Calculated properties

Crystal & Symmetry & Case & Method & Result \\
\hline
B1 indium nitride & - & -1.6% biaxial strain in the (110) plane & PET-OMAD-S (machine-learned potential) & energy relative to the unstrained cell 7.438 meV/atom; mean in-plane stress, positive in tension -5.973 GPa \\
L12 Ru$_3$Nb & - & -1% uniaxial strain along [001] & PET-OMAD-S (machine-learned potential) & energy relative to the unstrained cell 0.927 meV/atom; uniaxial stress, positive in tension -2.089 GPa \\
SrZrSi2O7 & C2 & +1% biaxial strain in the (001) plane & rigid-ion Morse (force field) & energy relative to the unstrained cell 1.615 meV/atom; mean in-plane stress, positive in tension 1.970 GPa \\
K2NiF4-type MgRb$_2$F$_4$ & - & +1% uniaxial strain along [100] & r²SCAN & energy relative to the unstrained cell 0.369 meV/atom; uniaxial stress, positive in tension 0.722 GPa \\
rhombohedral ordered Hg$_{0.25}$Zn$_{0.75}$Se$_{0.5}$Te$_{0.5}$ & R3m, No. 160 & +2% uniaxial strain along [1-100], other dimensions held & MACE-MPA-0 (machine-learned potential) & energy relative to the unstrained cell 2.503 meV/atom; uniaxial stress, positive in tension 1.396 GPa \\
Ge2N2O & Cmc21 & -1% uniaxial strain along [010] & BLYP & energy relative to the unstrained cell 0.605 meV/atom; uniaxial stress, positive in tension -1.311 GPa \\
hexagonal WSi2 & P6222 & +0.8% uniaxial strain along [11-20] & N12 & energy relative to the unstrained cell 0.876 meV/atom; uniaxial stress, positive in tension 2.822 GPa \\
Ba2CdTeO6 & R-3 & +1.2% biaxial strain in the (0001) plane & PBEsol & energy relative to the unstrained cell 2.587 meV/atom; mean in-plane stress, positive in tension 2.358 GPa \\
orthorhombic ScYN$_2$ & Pmmn, No. 59 & +0.75% biaxial strain in the (001) plane & N12 & energy relative to the unstrained cell 1.634 meV/atom; mean in-plane stress, positive in tension 3.028 GPa \\
monoclinic ordered Ga$_{0.5}$Al$_{1.5}$NP & Pm, No. 6 & +3% uniaxial strain along [001] & LDA & energy relative to the unstrained cell 6.810 meV/atom; uniaxial stress, positive in tension 5.119 GPa \\
rhombohedral ordered GaP$_{0.6}$Sb$_{0.4}$ & R3m, No. 160 & +0.8% uniaxial strain along [11-20] & r²SCAN & energy relative to the unstrained cell 0.496 meV/atom; uniaxial stress, positive in tension 0.844 GPa \\
tetragonal barium peroxide & I4/mmm, No. 139 & -0.75% uniaxial strain along [110] & r²SCAN & energy relative to the unstrained cell 0.497 meV/atom; uniaxial stress, positive in tension -1.038 GPa \\
trigonal ordered LiSe$_{0.75}$S$_{0.25}$ & P3m1, No. 156 & +5.4% shear strain between [0001] and [11-20] & r²SCAN & energy relative to the unstrained cell 1.195 meV/atom; shear stress 0.371 GPa \\
trigonal ordered Zn$_{0.5}$Hg$_{0.5}$Se$_{0.5}$Te$_{0.5}$ & P3m1, No. 156 & +3% biaxial strain in the (001) plane, other dimensions held & Stillinger-Weber (force field) & energy relative to the unstrained cell 17.67 meV/atom; mean in-plane stress, positive in tension 3.273 GPa \\
wurtzite indium phosphide & P6$_3$mc, No. 186 & -1.6% biaxial strain in the (11-20) plane & GFN1-xTB (tight binding) & energy relative to the unstrained cell 4.974 meV/atom; mean in-plane stress, positive in tension -1.852 GPa \\
argutite (germanium dioxide) & - & -1% biaxial strain in the (110) plane & r²SCAN & energy relative to the unstrained cell 4.603 meV/atom; mean in-plane stress, positive in tension -7.343 GPa \\